Simulation summary

We ran GGA-PBEsol on K2NiF4-type Sr₂SnO₄ [I4/mmm] (+2.4% biaxial strain in the (100) plane, other dimensions held) and found that its CBM effective mass is 0.34 m₀. We ran DFT-LDA on tetragonal Ba₂ZrPbO₆ [I4/m] and found that its CBM effective mass is 0.38 m₀. When tetragonal Cd₆ZnS₇ [I-4m2] (-1% biaxial strain in the (110) plane) is calculated with DFT-LDA, the CBM effective mass is 0.12 m₀. We ran DFT-LDA on Ba3Sn2As4 [P21/c] (+2.4% uniaxial strain along [001]) and found that its CBM effective mass is 0.55 m₀.